Calculations on the 96 O atoms in low-density non-crystalline InGaZnO4 (mass density 4.75 g/cm³) (defect-free, quenched sample 4) with r2SCAN (remark: not checked against measurements; a learned potential made the glass) yield a standard deviation over atoms of the initial-state O 1s shift of 0.40 eV, a lowest initial-state O 1s binding-energy shift (relative to their mean) of -0.96 eV and a highest initial-state O 1s binding-energy shift (relative to their mean) of 0.94 eV.